D022 Ni<sub>3</sub>V in I4/mmm, biaxially strained by -1.5% in the (001) plane / r²SCAN / wavenumber of the lowest-lying optical phonon at the Brillouin zone centre (negative if imaginary): 215.0 cm⁻¹
Li2Sr2PAs in P-6m2 / PBEsol / wavenumber of the lowest-lying optical phonon at the Brillouin zone centre (negative if imaginary): 92.28 cm⁻¹ / average κ<sub>L</sub> at room temperature: 2.517 W m⁻¹ K⁻¹ / phonon thermal conductivity κ<sub>ph</sub> in the plane normal to c at room temperature: 2.547 W m⁻¹ K⁻¹ / c-axis lattice thermal conductivity at room temperature: 2.458 W m⁻¹ K⁻¹ / average lattice thermal conductivity of the isotopically pure crystal at room temperature: 2.544 W m⁻¹ K⁻¹
NaLuO2 in P63/mmc, -1% uniaxial strain along [1-100] / r²SCAN / wavenumber of the lowest-lying optical phonon at the Brillouin zone centre (negative if imaginary): 33.35 cm⁻¹ / average high-frequency dielectric constant: 3.419 / static refractive index n(0) averaged over directions: 1.849
ordered YTa<sub>0.5</sub>Nb<sub>0.5</sub>Si in P-4m2 / PET-OMat-S (machine-learned potential) / wavenumber of the lowest-lying optical phonon at the Brillouin zone centre (negative if imaginary): 121.9 cm⁻¹
GeNbTa in Fmmm / SevenNet-0 (machine-learned potential) / wavenumber of the lowest-lying optical phonon at the Brillouin zone centre (negative if imaginary): 61.39 cm⁻¹
Ti2Se3 in R-3c, +0.5% biaxial strain in the (0001) plane / GFN1-xTB (tight binding) / wavenumber of the lowest-lying optical phonon at the Brillouin zone centre (negative if imaginary): 93.77 cm⁻¹
MoO<sub>6</sub>Ra<sub>2</sub>Y in Fm-3m / GAM / wavenumber of the lowest-lying optical phonon at the Brillouin zone centre (negative if imaginary): 84.88 cm⁻¹
I<sub>3</sub>K<sub>2</sub>Na in I4/mmm / PBEsol / wavenumber of the lowest-lying optical phonon at the Brillouin zone centre (negative if imaginary): 25.93 cm⁻¹ / average high-frequency dielectric constant: 3.104 / static refractive index n(0) averaged over directions: 1.762 / birefringence n<sub>∥</sub> − n<sub>⊥</sub> relative to the optic axis: -0.002
HfSnGe2O8 in Cmmm / PET-MAD-S 1.6 (machine-learned potential) / wavenumber of the lowest-lying optical phonon at the Brillouin zone centre (negative if imaginary): 96.43 cm⁻¹ / average κ<sub>L</sub> at room temperature: 20.28 W m⁻¹ K⁻¹ / average lattice thermal conductivity of the isotopically pure crystal at room temperature: 20.76 W m⁻¹ K⁻¹
CsF<sub>4</sub>MgTl in I4mm / PET-MAD-S 1.6 (machine-learned potential) / wavenumber of the lowest-lying optical phonon at the Brillouin zone centre (negative if imaginary): 43.53 cm⁻¹
Au<sub>2</sub>Cs<sub>3</sub>I in Immm / r²SCAN / wavenumber of the lowest-lying optical phonon at the Brillouin zone centre (negative if imaginary): 25.20 cm⁻¹
KNbS<sub>3</sub> in R-3 / r2SCAN+D3(BJ) / wavenumber of the lowest-lying optical phonon at the Brillouin zone centre (negative if imaginary): 81.73 cm⁻¹ / average high-frequency dielectric constant: 7.025 / static refractive index n(0) averaged over directions: 2.651